Relaxed structures from a DFT study of these cases:
- a Si vacancy with added 2 H near the interface of SiO2 on Si0.75Ge0.25(001) strained to Si
- a Si vacancy near the interface of SiO2 on Si0.75Ge0.25(001) strained to Si

They can include metastable forms and reference structures, such as a clean host or a free molecule. Learned potentials proposed many of the starting structures, and made any amorphous part.

A periodic cell (Ge20H8O69Si112), relaxed in r2SCAN:
209
Lattice="10.8886 0 0 0 10.8886 0 0.5327 0.1803 30.2467" pbc="T T T"
O 2.819 8.198 0.142
O 8.339 2.713 0.242
Si 4.41 4.122 0.637
Si 1.659 7.103 0.581
Si 3.942 9.32 0.616
Si 1.287 1.288 0.705
Si 7.461 7.382 0.75
Si 9.149 9.107 0.737
Si 7.259 1.572 0.755
Si 9.454 3.785 0.826
Si 2.816 5.42 1.838
Si 5.588 8.208 1.931
Si 2.835 0.043 1.958
Si 5.695 2.776 2.048
Si 8.335 5.532 1.957
Si 0.101 8.204 1.955
Si 8.299 10.854 2.085
Si 0.058 2.618 2.172
Si 4.212 6.779 3.246
Si 4.226 1.406 3.314
Si 1.513 4.076 3.314
Si 1.477 9.552 3.326
Si 7.018 4.159 3.384
Si 9.711 6.81 3.375
Si 6.858 9.556 3.398
Si 9.623 1.282 3.507
Si 2.877 8.174 4.638
Si 2.89 2.762 4.701
Ge 5.55 5.452 4.726
Si 8.303 8.196 4.704
Ge 5.517 0.028 4.782
Si 8.326 2.764 4.766
Ge 0.154 5.412 4.758
Ge 0.134 10.819 4.823
Ge 1.533 1.386 6.132
Si 4.217 4.081 6.139
Ge 1.554 6.835 6.124
Ge 6.95 6.847 6.137
Si 4.153 9.504 6.124
Ge 6.942 1.426 6.16
Si 9.678 4.055 6.176
Si 9.617 9.489 6.182
Si 0.148 2.705 7.545
Si 5.562 2.763 7.548
Si 2.906 5.444 7.525
Si 8.314 5.434 7.505
Si 5.536 8.203 7.511
Si 11.013 8.157 7.513
Si 2.854 10.875 7.529
Si 8.301 10.912 7.533
Si 4.199 1.382 8.872
Si 9.654 1.372 8.929
Si 1.568 4.036 8.852
Si 6.968 4.094 8.895
Si 4.221 6.834 8.916
Si 9.663 6.794 8.859
Si 1.48 9.511 8.878
Si 6.896 9.571 8.854
Si 8.272 8.2 10.141
Ge 11.06 5.375 10.182
Si 2.911 2.728 10.289
Si 8.325 2.773 10.296
Ge 5.603 5.448 10.299
Si 2.844 8.198 10.27
Ge 10.999 10.834 10.309
Ge 5.528 10.924 10.287
Ge 1.493 6.764 11.644
Si 9.562 9.431 11.626
Ge 1.54 1.349 11.685
Ge 6.923 1.439 11.705
Si 4.253 4.081 11.709
Si 9.723 4.109 11.67
Ge 7.021 6.883 11.671
Si 4.152 9.558 11.684
Si 10.639 7.777 12.914
Si 11.054 2.721 13.041
Si 8.691 5.768 12.989
Si 5.558 8.239 12.996
Si 8.238 10.825 12.991
Si 2.911 5.437 13.07
Si 5.657 2.88 13.175
Si 2.785 10.815 13.152
Si 9.624 1.297 14.258
Si 1.207 9.212 14.26
Si 1.584 4.029 14.417
Si 4.265 6.893 14.378
Si 6.835 9.576 14.429
Si 4.219 1.441 14.529
Si 7.228 4.355 14.455
H 8.937 7.365 15.279
H 10.172 6.126 15.373
Si 10.868 10.688 15.566
Si 8.419 2.704 15.698
Si 2.741 8.137 15.679
Ge 5.817 5.758 15.828
Si 3.073 2.958 15.937
Ge 5.561 10.954 15.921
Ge 0.32 5.222 16.013
Si 8.084 8.353 15.97
O 1.137 0.737 16.271
Si 7.305 1.216 17.148
Si 10.142 3.44 17.103
Si 4.264 4.598 17.077
Si 3.893 9.634 17.052
Si 1.87 6.553 17.183
Si 9.397 9.807 17.152
Si 0.898 1.835 17.445
O 2.377 2.516 17.412
Ge 6.828 7.2 17.593
O 8.417 0.132 17.693
O 3.133 5.637 17.683
H 2.983 10.552 17.785
O 5.057 4.003 18.365
O 10.025 9.011 18.449
O 6.824 2.049 18.461
H 9.71 3.769 18.478
O 1.137 7.234 18.47
Si 5.213 8.573 18.622
O 0.481 1.043 18.796
Si 6.356 3.441 19.129
O 7.585 4.508 19.16
O 9.596 6.455 19.166
Si 10.654 7.701 19.185
Si 8.02 6.068 19.399
O 5.845 9.866 19.44
O 4.585 7.592 19.783
Si 11.01 1.179 20.366
O 5.889 3.138 20.631
O 9.409 1.132 20.69
O 11.052 8.137 20.691
O 0.726 2.587 20.854
O 7.781 6.362 20.993
Si 5.646 10.415 20.955
O 4.683 0.815 21.055
O 0.773 10.757 21.075
O 3.299 3.005 21.232
Si 4.518 7.701 21.4
Si 4.751 2.375 21.482
O 7.09 10.86 21.496
O 1.605 4.971 21.632
Si 10.973 9.418 21.678
Si 8.631 0.248 21.82
Si 1.811 3.35 21.772
O 3.009 7.311 21.826
O 4.955 9.213 21.812
O 9.397 9.716 21.933
O 5.505 6.663 22.141
Si 7.005 6.137 22.406
Si 2.325 6.061 22.59
O 7.006 4.579 22.872
O 5.23 2.56 23.02
O 0.821 9.102 23.071
O 8.712 1.015 23.234
O 1.542 2.81 23.269
O 3.49 5.235 23.353
O 7.637 7.004 23.621
O 1.321 6.617 23.723
Si 6.231 3.532 23.847
H 1.993 3.213 24.019
Si 0.648 7.994 24.231
O 9.987 7.702 24.463
Si 8.101 1.226 24.707
O 7.23 2.591 24.697
O 5.373 4.4 24.913
Si 3.938 5.127 24.893
Si 8.546 7.221 24.942
O 7.201 10.814 25.123
O 2.777 4.198 25.549
O 4.04 6.591 25.558
O 1.299 8.522 25.595
O 9.347 1.433 25.718
O 8.673 5.812 25.749
O 7.966 8.386 25.916
O 5.447 8.845 25.935
H 2.766 10.551 25.996
Si 6.889 9.579 26.138
O 0.763 2.702 26.376
Si 4.554 7.68 26.645
Si 2.124 9.413 26.663
Si 2.038 3.576 26.843
Si 10.161 2.239 26.851
O 9.35 3.607 27.195
Si 8.955 5.184 27.216
O 3.267 8.424 27.291
O 3.104 2.625 27.593
O 6.929 10.214 27.634
O 5.267 4.175 27.656
O 5.42 6.853 27.749
O 1.629 4.805 27.799
O 1.114 9.979 27.795
O 10.173 6.031 27.903
O 5.369 1.467 27.967
O 10.35 1.197 28.086
O 7.6 5.345 28.077
Si 4.561 2.835 28.256
Si 6.016 5.459 28.33
Si 6.156 0.254 28.711
Si 0.575 5.548 28.768
Si 11.023 10.784 28.798
O 9.916 9.759 29.403
O 1.373 6.756 29.492
O 5.11 10.208 29.524
H 7.713 7.326 29.561
O 7.225 0.954 29.693
O 4.426 3.126 29.846
O 10.921 4.471 29.835
O 5.753 5.388 29.936
H 2.345 2.413 29.965
O 0.944 0.366 30.111

A periodic cell (Ge20H8O69Si112, charge -2), relaxed in r2SCAN:
209
Lattice="10.8886 0 0 0 10.8886 0 0.5327 0.1803 30.2467" pbc="T T T"
O 2.823 8.204 0.129
O 8.337 2.713 0.229
Si 4.41 4.123 0.645
Si 1.667 7.113 0.595
Si 3.942 9.323 0.629
Si 1.296 1.295 0.715
Si 9.152 9.112 0.746
Si 7.26 1.575 0.764
Si 9.446 3.781 0.838
Si 7.465 7.39 0.762
Si 2.819 5.424 1.842
Si 5.588 8.213 1.936
Si 2.836 0.044 1.963
Si 8.331 5.528 1.959
Si 0.104 8.213 1.959
Si 5.694 2.779 2.051
Si 8.3 10.856 2.089
Si 0.051 2.613 2.175
Si 4.223 1.412 3.315
Si 1.511 4.075 3.312
Si 4.21 6.787 3.254
Si 1.482 9.558 3.338
Si 7.013 4.157 3.395
Si 9.71 6.812 3.362
Si 6.863 9.556 3.403
Si 9.616 1.285 3.518
Si 2.879 8.178 4.646
Si 2.886 2.765 4.698
Ge 0.144 5.418 4.748
Ge 5.54 5.452 4.736
Si 8.31 8.188 4.691
Ge 5.514 0.028 4.779
Si 8.316 2.763 4.775
Ge 0.132 10.825 4.833
Ge 1.532 1.401 6.142
Si 4.197 4.08 6.149
Ge 1.542 6.84 6.123
Ge 6.961 6.845 6.134
Si 4.162 9.505 6.133
Ge 6.936 1.415 6.171
Si 9.668 4.068 6.171
Si 9.618 9.472 6.177
Si 0.136 2.737 7.539
Si 5.55 2.761 7.546
Si 2.873 5.447 7.529
Si 8.308 5.43 7.519
Si 5.558 8.198 7.51
Si 11.011 8.158 7.528
Si 2.854 10.877 7.525
Si 8.299 10.876 7.525
Si 4.19 1.384 8.873
Si 9.645 1.37 8.875
Si 1.518 4.073 8.889
Si 6.947 4.085 8.901
Si 4.218 6.834 8.881
Si 9.656 6.795 8.876
Si 1.489 9.521 8.886
Si 6.923 9.536 8.89
Si 8.301 8.165 10.219
Si 2.885 2.743 10.274
Si 8.299 2.713 10.263
Ge 5.563 5.448 10.288
Ge 11.004 5.402 10.27
Si 2.882 8.202 10.255
Ge 5.53 10.908 10.272
Ge 11.003 10.893 10.274
Ge 1.556 6.789 11.64
Si 9.601 9.512 11.613
Ge 1.536 1.386 11.697
Ge 6.902 1.402 11.716
Si 9.653 4.015 11.665
Si 4.215 4.073 11.707
Ge 6.967 6.841 11.694
Si 4.181 9.563 11.698
Si 11.038 8.199 12.895
Si 8.266 5.332 13.009
Si 5.582 8.254 13.035
Si 8.222 10.803 13.013
Si 11.044 2.739 13.073
Si 2.893 5.422 13.093
Si 2.87 10.911 13.143
Si 5.537 2.777 13.168
H 10.221 7.388 13.825
H 9.161 6.111 13.891
Si 9.614 1.282 14.253
Si 1.449 9.445 14.323
Si 4.269 6.885 14.375
Si 1.466 4.145 14.48
Si 6.972 4.109 14.519
Si 6.932 9.49 14.511
Si 4.175 1.441 14.56
Si 10.868 10.713 15.595
Si 8.411 2.656 15.723
Si 2.776 8.111 15.716
Ge 10.918 5.572 15.788
Ge 5.782 5.749 15.849
Si 8.386 8.107 15.755
Si 2.995 3.007 15.928
Ge 5.572 10.924 15.908
O 1.057 0.84 16.315
Si 10.14 3.651 16.974
Si 4.207 4.614 17.08
Si 1.769 6.477 17.127
Si 3.937 9.596 17.077
Si 9.339 9.712 17.074
Si 7.314 1.167 17.158
Si 0.809 1.989 17.429
O 2.329 2.59 17.427
Ge 6.955 7.244 17.475
O 3.067 5.623 17.704
O 8.384 10.931 17.691
H 3.002 10.507 17.798
O 5.015 3.955 18.338
H 9.66 3.911 18.351
O 9.988 8.978 18.419
O 6.815 2.011 18.475
O 1.115 7.201 18.455
Si 5.321 8.554 18.602
O 0.37 1.211 18.789
Si 6.325 3.417 19.097
Si 10.63 7.675 19.14
O 7.54 4.494 19.155
O 9.584 6.424 19.207
Si 7.991 6.06 19.345
O 5.913 9.854 19.465
O 4.725 7.553 19.786
Si 10.924 1.244 20.351
O 5.841 3.14 20.611
O 9.329 1.183 20.709
O 11.035 8.142 20.653
O 0.647 2.613 20.936
Si 5.627 10.424 20.948
O 4.64 0.812 21.022
O 7.724 6.356 20.955
O 0.693 10.791 21.003
O 3.248 2.991 21.249
Si 4.553 7.699 21.383
Si 4.713 2.369 21.454
O 1.581 4.984 21.643
Si 10.92 9.437 21.598
O 7.026 10.913 21.578
Si 8.588 0.261 21.822
Si 1.772 3.363 21.799
O 3.03 7.301 21.765
O 4.923 9.228 21.804
O 9.339 9.716 21.868
O 5.51 6.704 22.225
Si 7.012 6.14 22.387
Si 2.322 6.089 22.559
O 6.991 4.581 22.866
O 5.203 2.554 22.997
O 0.767 9.158 23.009
O 8.74 0.977 23.263
O 1.528 2.854 23.315
O 3.47 5.257 23.35
O 7.714 6.985 23.59
O 1.331 6.688 23.684
Si 6.208 3.524 23.818
H 2.005 3.269 24.041
Si 0.661 8.068 24.184
O 10.021 7.757 24.523
Si 8.094 1.225 24.71
O 7.211 2.581 24.668
O 5.35 4.383 24.896
Si 3.929 5.137 24.881
Si 8.574 7.231 24.933
O 7.19 10.82 25.142
O 1.374 8.633 25.505
O 2.761 4.225 25.553
O 4.049 6.594 25.558
O 9.326 1.455 25.736
O 8.707 5.825 25.746
O 7.944 8.378 25.902
O 5.432 8.856 25.95
Si 6.882 9.578 26.146
H 2.839 10.613 26.083
O 0.762 2.71 26.387
Si 4.545 7.681 26.652
Si 2.148 9.454 26.659
Si 2.038 3.587 26.848
Si 10.157 2.252 26.863
O 9.354 3.625 27.205
Si 8.968 5.204 27.22
O 3.249 8.418 27.288
O 3.119 2.635 27.576
O 5.287 4.175 27.649
O 6.93 10.207 27.645
O 1.631 4.805 27.816
O 5.409 6.855 27.756
O 1.09 9.982 27.764
O 10.186 6.045 27.91
O 5.374 1.467 27.964
O 10.347 1.206 28.091
O 7.604 5.373 28.062
Si 4.572 2.84 28.253
Si 6.021 5.465 28.334
Si 6.157 0.254 28.721
Si 0.579 5.553 28.788
Si 11.027 10.79 28.797
O 9.924 9.77 29.407
O 1.381 6.759 29.501
O 5.105 10.213 29.527
H 7.708 7.338 29.573
O 7.225 0.96 29.694
O 4.428 3.136 29.836
O 10.912 4.474 29.84
O 5.762 5.384 29.935
H 2.351 2.433 29.983
O 0.981 0.373 30.083

A periodic cell (Ge20H8O69Si112), relaxed in HSE06:
209
Lattice="10.8886 0 0 0 10.8886 0 0.5327 0.1803 30.2467" pbc="T T T"
O 2.867 8.187 0.176
O 8.368 2.712 0.284
Si 1.707 7.094 0.612
Si 1.328 1.269 0.721
Si 4.461 4.125 0.65
Si 3.98 9.311 0.657
Si 7.293 1.565 0.783
Si 7.517 7.373 0.798
Si 9.201 9.106 0.772
Si 9.484 3.776 0.87
Si 2.873 5.419 1.861
Si 2.863 0.025 1.992
Si 8.379 5.521 2.01
Si 0.153 8.2 1.981
Si 5.636 8.201 1.959
Si 5.73 2.771 2.068
Si 8.342 10.851 2.108
Si 0.101 2.6 2.19
Si 4.263 1.4 3.331
Si 1.564 4.064 3.321
Si 4.261 6.774 3.272
Si 7.05 4.143 3.419
Si 9.77 6.809 3.395
Si 1.522 9.541 3.366
Si 6.91 9.548 3.418
Si 9.665 1.275 3.53
Si 2.937 2.761 4.716
Si 2.934 8.168 4.665
Si 8.361 8.189 4.714
Si 8.37 2.752 4.791
Ge 0.22 5.411 4.769
Ge 5.588 5.447 4.757
Ge 5.568 10.915 4.793
Ge 0.175 10.816 4.851
Ge 1.577 1.397 6.146
Ge 7.013 6.839 6.145
Si 4.218 9.498 6.141
Ge 6.994 1.404 6.191
Si 4.253 4.072 6.169
Si 9.725 4.069 6.172
Ge 1.626 6.82 6.152
Si 9.668 9.47 6.202
Si 0.192 2.745 7.54
Si 8.367 5.428 7.52
Si 0.178 8.134 7.523
Si 5.618 8.198 7.521
Si 2.906 10.874 7.517
Si 5.615 2.761 7.56
Si 2.971 5.444 7.58
Si 8.355 10.877 7.562
Si 4.241 1.381 8.857
Si 9.701 1.399 8.888
Si 1.573 4.075 8.892
Si 7.02 4.089 8.911
Si 4.346 6.827 8.942
Si 9.709 6.786 8.88
Si 1.548 9.497 8.852
Si 6.97 9.524 8.909
Si 2.954 2.751 10.249
Si 8.358 8.148 10.229
Si 2.94 8.195 10.23
Ge 0.18 10.88 10.215
Si 8.356 2.744 10.292
Ge 11.048 5.393 10.273
Ge 5.572 10.912 10.264
Ge 5.747 5.463 10.384
Ge 1.624 1.329 11.612
Ge 1.595 6.803 11.61
Si 9.641 9.545 11.558
Ge 6.928 1.426 11.698
Si 9.727 4.027 11.72
Si 4.287 4.084 11.677
Si 4.237 9.535 11.664
Ge 7.241 6.805 11.878
Si 11.06 8.234 12.832
Si 11.095 2.615 12.97
Si 2.93 5.414 13.029
Si 5.623 8.195 12.982
Si 8.243 10.81 12.966
Si 2.923 10.896 13.097
Si 5.583 2.809 13.154
Si 8.68 5.35 13.37
H 10.197 7.396 13.705
Si 9.594 1.294 14.224
Si 1.518 4.016 14.301
Si 4.261 6.891 14.323
Si 1.415 9.518 14.273
Si 6.835 9.566 14.41
Si 4.187 1.444 14.523
Si 7.005 4.164 14.522
Ge 10.747 5.346 15.355
H 9.023 7.386 15.396
Si 2.757 8.173 15.593
Si 10.825 10.757 15.59
Si 8.316 2.615 15.678
Ge 5.713 5.753 15.837
Si 2.959 2.961 15.888
Ge 5.51 10.914 15.905
Si 8.061 8.354 15.973
O 0.981 0.881 16.338
Si 1.547 6.584 16.809
Si 10.021 3.65 16.866
Si 4.051 4.643 16.998
Si 7.197 1.212 17.144
Si 3.845 9.606 17.069
Si 9.296 9.857 17.154
Si 0.746 2.053 17.427
O 2.27 2.62 17.391
O 2.729 5.575 17.358
Ge 6.752 7.21 17.558
O 8.313 0.16 17.731
H 2.89 10.556 17.695
O 0.844 7.188 18.143
H 9.578 4.172 18.172
O 6.589 2.131 18.343
O 4.818 4.133 18.352
O 9.888 9.056 18.453
Si 5.165 8.573 18.65
O 11.132 1.342 18.786
Si 6.131 3.506 19.059
O 7.394 4.532 19.121
Si 10.52 7.695 19.071
O 9.45 6.474 19.16
Si 7.883 6.071 19.382
O 5.812 9.848 19.474
O 4.582 7.563 19.807
Si 10.857 1.256 20.368
O 11.08 8.122 20.529
O 5.689 3.166 20.558
O 9.273 1.158 20.734
O 0.658 10.771 20.902
O 4.612 0.8 21.033
O 0.574 2.599 20.998
O 7.676 6.35 20.978
Si 5.576 10.403 20.98
O 3.158 2.934 21.306
Si 4.477 7.686 21.422
Si 4.64 2.356 21.468
Si 10.92 9.403 21.511
O 7.003 10.837 21.572
O 1.528 4.956 21.711
Si 8.564 0.182 21.826
O 2.971 7.266 21.809
O 4.858 9.213 21.822
O 9.334 9.648 21.764
Si 1.699 3.336 21.875
O 5.474 6.703 22.217
Si 6.968 6.132 22.42
Si 2.277 6.059 22.624
O 6.947 4.568 22.853
O 0.766 9.113 22.91
O 5.194 2.532 22.976
O 8.74 0.835 23.286
O 1.451 2.827 23.382
O 3.44 5.236 23.387
O 7.677 6.961 23.619
O 1.293 6.684 23.735
Si 6.197 3.49 23.808
H 1.923 3.232 24.114
Si 0.632 8.097 24.153
O 9.979 7.826 24.464
O 7.229 2.542 24.602
Si 8.099 1.184 24.717
O 5.337 4.323 24.898
Si 3.928 5.098 24.908
Si 8.574 7.241 24.936
O 7.177 10.814 25.193
O 1.337 8.721 25.445
O 2.761 4.196 25.584
O 4.087 6.555 25.568
O 9.33 1.463 25.727
O 8.783 5.846 25.746
O 7.931 8.365 25.917
O 5.425 8.843 25.995
H 2.864 10.621 26.105
Si 6.874 9.563 26.183
O 0.774 2.687 26.43
Si 2.136 9.464 26.636
Si 4.53 7.659 26.665
Si 10.155 2.244 26.869
Si 2.048 3.564 26.886
O 9.365 3.626 27.207
Si 8.995 5.209 27.22
O 3.201 8.379 27.246
O 3.138 2.628 27.618
O 5.312 4.163 27.669
O 6.936 10.187 27.682
O 1.642 4.786 27.845
O 5.375 6.843 27.793
O 1.085 9.979 27.755
O 10.203 6.031 27.949
O 5.397 1.462 28.002
O 7.612 5.403 28.026
O 10.324 1.185 28.092
Si 4.596 2.836 28.276
Si 6.037 5.464 28.336
Si 6.181 0.25 28.75
Si 0.601 5.542 28.813
Si 11.036 10.787 28.792
O 9.959 9.757 29.44
O 1.413 6.737 29.536
H 7.783 7.298 29.612
O 5.136 10.218 29.575
O 7.253 0.952 29.724
O 4.46 3.141 29.86
O 10.941 4.476 29.883
O 5.819 5.372 29.945
H 2.433 2.409 30.026
O 1.001 0.386 30.068

A periodic cell (Ge20H8O69Si112), relaxed in HSE06:
209
Lattice="10.8886 0 0 0 10.8886 0 0.5327 0.1803 30.2467" pbc="T T T"
O 2.823 8.195 0.17
O 8.332 2.719 0.272
Si 4.413 4.132 0.645
Si 1.665 7.1 0.601
Si 3.943 9.319 0.64
Si 1.288 1.281 0.716
Si 7.254 1.574 0.772
Si 7.468 7.386 0.779
Si 9.156 9.114 0.756
Si 9.449 3.786 0.851
Si 2.825 5.426 1.856
Si 5.591 8.208 1.949
Si 2.826 0.034 1.976
Si 8.335 5.533 1.982
Si 0.102 8.201 1.969
Si 5.688 2.777 2.057
Si 8.298 10.857 2.098
Si 0.06 2.614 2.18
Si 4.219 1.407 3.321
Si 1.516 4.074 3.32
Si 4.215 6.784 3.262
Si 1.474 9.546 3.341
Si 7.012 4.158 3.394
Si 9.71 6.813 3.388
Si 6.86 9.558 3.408
Si 9.623 1.284 3.516
Si 2.877 8.174 4.649
Si 2.889 2.763 4.708
Ge 5.548 5.453 4.736
Si 8.303 8.199 4.71
Ge 5.514 0.03 4.787
Si 8.325 2.767 4.771
Ge 0.156 5.41 4.763
Ge 0.13 10.818 4.831
Ge 1.531 1.387 6.136
Si 4.214 4.081 6.145
Ge 1.554 6.833 6.131
Ge 6.949 6.849 6.143
Si 4.151 9.506 6.13
Ge 6.94 1.429 6.163
Si 9.677 4.055 6.179
Si 9.612 9.49 6.189
Si 0.143 2.706 7.547
Si 5.56 2.765 7.549
Si 2.906 5.444 7.529
Si 8.315 5.434 7.505
Si 5.532 8.205 7.513
Si 11.01 8.158 7.513
Si 2.852 10.876 7.53
Si 8.299 10.914 7.535
Si 1.567 4.035 8.848
Si 4.197 1.385 8.867
Si 9.649 1.374 8.929
Si 6.968 4.095 8.891
Si 4.217 6.837 8.916
Si 9.659 6.797 8.856
Si 1.476 9.511 8.873
Si 6.892 9.575 8.851
Si 8.268 8.202 10.131
Ge 11.059 5.377 10.174
Si 2.91 2.729 10.281
Si 8.322 2.777 10.292
Ge 5.604 5.45 10.294
Si 2.837 8.201 10.265
Ge 10.995 10.832 10.303
Ge 5.525 10.928 10.283
Ge 1.489 6.764 11.639
Si 9.555 9.427 11.618
Ge 1.537 1.348 11.673
Ge 6.919 1.443 11.701
Si 4.251 4.081 11.696
Si 9.719 4.115 11.66
Ge 7.019 6.89 11.664
Si 4.144 9.563 11.673
Si 10.625 7.769 12.905
Si 11.049 2.724 13.021
Si 8.697 5.783 12.978
Si 5.547 8.243 12.98
Si 8.233 10.822 12.98
Si 2.912 5.436 13.055
Si 2.777 10.813 13.143
Si 5.652 2.887 13.166
Si 9.621 1.3 14.235
Si 1.2 9.214 14.25
Si 1.582 4.027 14.389
Si 7.224 4.365 14.436
Si 4.257 6.896 14.362
Si 6.82 9.579 14.411
Si 4.208 1.443 14.512
H 10.181 6.149 15.316
H 8.898 7.347 15.255
Si 10.854 10.692 15.547
Si 8.41 2.705 15.663
Si 2.737 8.137 15.665
Ge 5.808 5.765 15.813
Si 3.055 2.956 15.916
Si 8.055 8.344 15.948
Ge 5.549 10.955 15.902
Ge 0.314 5.231 15.966
O 1.109 0.726 16.282
Si 3.886 9.634 17.04
Si 7.297 1.221 17.117
Si 10.127 3.455 17.058
Si 4.25 4.596 17.052
Si 9.374 9.802 17.112
Si 1.86 6.548 17.156
Si 0.875 1.85 17.429
O 2.355 2.522 17.384
Ge 6.808 7.202 17.589
O 8.403 0.131 17.652
O 3.12 5.633 17.656
H 2.972 10.556 17.759
O 5.051 4.002 18.333
O 6.823 2.062 18.424
H 9.686 3.801 18.425
O 1.111 7.223 18.436
O 10.01 9 18.397
Si 5.198 8.58 18.624
O 0.45 1.097 18.796
Si 6.343 3.442 19.104
O 7.569 4.511 19.149
O 9.577 6.464 19.159
Si 10.638 7.704 19.151
Si 8.007 6.067 19.395
O 5.826 9.873 19.437
O 4.58 7.604 19.791
Si 10.99 1.212 20.366
O 5.864 3.133 20.599
O 11.046 8.165 20.644
O 9.394 1.164 20.704
O 0.711 2.609 20.869
Si 5.632 10.426 20.949
O 4.664 0.82 21.045
O 7.772 6.351 20.989
O 0.753 10.78 21.052
O 3.283 3.01 21.233
Si 4.519 7.715 21.405
Si 4.735 2.378 21.465
O 7.076 10.877 21.482
Si 10.956 9.436 21.639
O 1.602 4.981 21.653
Si 8.616 0.257 21.813
Si 1.802 3.361 21.784
O 3.015 7.315 21.831
O 4.947 9.229 21.812
O 9.38 9.723 21.887
O 5.518 6.696 22.152
Si 7.01 6.145 22.409
Si 2.321 6.078 22.601
O 6.983 4.59 22.876
O 5.224 2.564 22.996
O 0.795 9.117 23.032
O 8.7 0.984 23.244
O 1.538 2.812 23.276
O 3.48 5.257 23.372
O 7.672 6.996 23.617
O 1.311 6.651 23.717
Si 6.213 3.53 23.837
H 1.969 3.221 24.03
Si 0.647 8.034 24.214
O 9.995 7.745 24.494
Si 8.09 1.226 24.709
O 7.217 2.586 24.674
O 5.347 4.372 24.913
Si 3.928 5.127 24.906
Si 8.558 7.237 24.949
O 7.19 10.825 25.15
O 1.331 8.591 25.547
O 2.756 4.215 25.561
O 4.056 6.583 25.576
O 9.336 1.456 25.713
O 8.7 5.836 25.762
O 7.95 8.395 25.912
O 5.439 8.847 25.959
H 2.796 10.593 26.05
Si 6.878 9.585 26.155
O 0.761 2.701 26.392
Si 4.547 7.679 26.661
Si 2.131 9.438 26.664
Si 10.154 2.245 26.852
Si 2.032 3.58 26.855
O 9.353 3.618 27.198
Si 8.963 5.196 27.225
O 3.251 8.42 27.286
O 3.111 2.64 27.596
O 5.283 4.174 27.669
O 6.913 10.218 27.651
O 1.616 4.794 27.822
O 5.406 6.853 27.77
O 1.095 9.974 27.787
O 10.176 6.031 27.929
O 5.359 1.471 28
O 10.334 1.189 28.075
O 7.601 5.364 28.071
Si 4.561 2.846 28.27
Si 6.021 5.464 28.34
Si 6.151 0.258 28.734
Si 0.574 5.544 28.793
Si 11.017 10.786 28.795
O 9.922 9.763 29.424
O 1.383 6.74 29.519
H 7.726 7.321 29.593
O 5.113 10.213 29.556
O 7.221 0.958 29.711
O 4.411 3.152 29.852
O 10.912 4.478 29.863
O 5.766 5.388 29.945
H 2.379 2.407 29.998
O 0.95 0.383 30.092
